Calculated properties

When rhombohedral BaAl2O(BO3)2 (space group R32, no. 155) is calculated with r2SCAN, harmonic, the lowest optical phonon at Γ (negative if imaginary) by r2SCAN is 40 cm⁻¹, the highest phonon at Γ without the LO shift by r2SCAN is 1294 cm⁻¹, the lowest phonon among the waves that double the cell (negative if imaginary) by r2SCAN is 15 cm⁻¹, the most imaginary phonon (negative, or 0 if there is none) by r2SCAN is 0 cm⁻¹, the top of the phonon spectrum by r2SCAN is 1408 cm⁻¹ and the mean phonon frequency by r2SCAN is 531 cm⁻¹.
When interstitial N in Ca6Sn2O (space group Fm-3m) is calculated with the study of a defect (r2SCAN, against HSE06's band edges), the defect's formation energy in mid-gap, under the growth that favours it is -0.44 eV and the interstitial's formation energy in mid-gap, from its element is -3.74 eV.
We ran r2SCAN on a (111)-oriented surface of monoclinic Mn4Fe3Al (space group C2/m, no. 12) and found that its surface energy is 2.07 J/m².
When trigonal LaAuZnAs2 (space group P3m1, no. 156) is calculated with r2SCAN, the calculated band gap is 0.00 eV.
When tetragonal Nb2W3 (space group I4/mmm, no. 139) is calculated with r2SCAN, the density is 14.70 g/cm³, the energy above competing phases is 6 meV/atom and the states at Fermi level is 0.47 per eV per atom.
When tetragonal ZrAuAl2 (space group P4/mmm, no. 123) is calculated with r2SCAN, the magnetic moment is 0.00 μB per atom.
We ran HSE06 on monoclinic Na3TlAg2O6 (space group C2/m, no. 12) and found that its calculated least direct gap is 2.29 eV.
When a (0001)-oriented surface of trigonal TiRh3Zn2 (space group P-3m1, no. 164) is calculated with r2SCAN+rVV10, the work function is 4.77 eV.